formula & symmetry & system & functional & result \\
\hline
BaCoIrAs2 & F222 & - & HSE06 & density of states within about 0.4 eV of the Fermi level 0.365 states/eV per atom; energy of mixing from BaIr2As2 and BaCo2As2 in the I4/mmm structure -4.093 meV/atom \\
Hf3MoW2N6 & R32 & - & PBEsol & density of states within about 0.4 eV of the Fermi level 0.412 states/eV per atom; highest zone-centre vibration of the computed cell 640.9 cm⁻¹ \\
InBiS$_{2}$ & C2/m, no. 12 & 2 GPa & r2SCAN & density of states within about 0.4 eV of the Fermi level 0.128 states/eV per atom; highest zone-centre vibration of the computed cell 342.4 cm⁻¹ \\
magnetite (triiron tetraoxide) & - & 15 GPa & r2SCAN+rVV10 & density of states within about 0.4 eV of the Fermi level 0.418 states/eV per atom; spin polarisation near the Fermi level -98.21 % \\
Y$_{4}$Rh$_{4}$Pb$_{3}$Si & I4mm, no. 107 & - & r2SCAN & density of states within about 0.4 eV of the Fermi level 0.692 states/eV per atom; highest zone-centre vibration of the computed cell 286.7 cm⁻¹; energy of mixing from YRhSi and YRhPb in the P4/nmm structure 40.42 meV/atom \\
ZrVGe & P4/nmm, no. 129 & - & optPBE-vdW & density of states within about 0.4 eV of the Fermi level 0.547 states/eV per atom \\
L12 CrNi$_{3}$ & Pm-3m, no. 221 & - & r2SCAN & density of states within about 0.4 eV of the Fermi level 1.161 states/eV per atom; spin polarisation near the Fermi level 63.97 %; highest zone-centre vibration of the computed cell 301.9 cm⁻¹; largest spin moment on one atom 2.664 μB \\
LuPtP & Amm2, no. 38 & - & HSE12s & density of states within about 0.4 eV of the Fermi level 0.290 states/eV per atom \\